{"formula": "beta-silicon nitride", "case": "magnesium on the silicon site, Q = -1, S = 1/2, point group ~Cs", "xc": "DFT-HSE06", "net spin on all the Mg atoms [electrons]": 0.00, "net spin on all the N atoms [electrons]": 0.99, "net spin on all the Si atoms [electrons]": 0.01}
{"formula": "B1 magnesium oxide", "case": "phosphorus on the oxygen site, Q = +1, S = 1, symmetry ≈ D3d", "xc": "PBEsol on HSE06 geometries", "net spin on all the Mg atoms [electrons]": 0.25, "net spin on all the O atoms [electrons]": 0.71, "net spin on all the P atoms [electrons]": 1.04}
{"formula": "rutile tin dioxide", "case": "magnesium on the tin site, Q = -1, S = 1/2, point group ~Cs", "xc": "DD-PBE0 on HSE06 geometries", "net spin on all the Mg atoms [electrons]": 0.00, "net spin on all the O atoms [electrons]": 1.02, "net spin on all the Sn atoms [electrons]": -0.01}